Calculated properties

crystal, space group, functional, "optical dielectric constant (real part, 633 nm)", ε2 at 633 nm
Au4Mg2LaCa, P4/mmm, r2SCAN, -9.5, 6.8
SnZn2La2, Cmmm, r2SCAN, -0.24, 16
Mn3Ni7Ge2, I4/mmm, r2SCAN, -0.52, 21
AuSr3N, Pm-3m, r²SCAN+rVV10, 0.84, 3.6
GaIr2Ca2Ge3, Cm, r2SCAN, -0.36, 14
Ga12CoSc4, Im-3m, r2SCAN, -0.42, 25
Ta3ZrB4, Pmm2, r2SCAN, 1.3, 20
BeRh3Ce2, R-3m, r2SCAN, 7.9, 33